Q: What does r2SCAN+rVV10 give for Al in place of Hf at the 180° domain wall on (010) in polar orthorhombic (Pca21) HfO2 (with the tetragonal pattern kept and the polar layers in register, charge -1, defect at (0, 0, 0) of the non-polar parent's cell, one defect per 53 Å² of wall, wall moving with oxygen staying in its cation tetrahedron) (remark: not checked against measurements; the wall slides freely from some places; uncorrected for its images' field, which can attract the wall)?
A: The overall energy barrier for the domain wall to pass the defect, easier direction is 0.559 eV and the overall barrier to wall passage through the defect, higher-barrier direction is 0.560 eV.